- I4̄2d MgGeAs₂(100) with an I4̄ ZnIn₂Se₄(100) overlayer: r2SCAN+rVV10 work of separation (WoS) 1.39 J/m², shortest interfacial contact distance 2.43 Å, interface dipole Δ 0.96 eV